Calculated properties

Compound & Space group & Functional & Remark & Energy of mixing from AlP and InP in the P63/mmc structure [meV/atom] \\
\hline
AlIn$_5$P$_6$ & P$\bar{3}$1m, #162 & SCAN & doubtful: it includes the strain energy of another functional's geometry & 34.44 \\
AlIn$_2$P$_3$ & P6$_3$22, #182 & vdW-DF3-opt2 & doubtful: the cell and its end members may not have kept one structure & 69.19 \\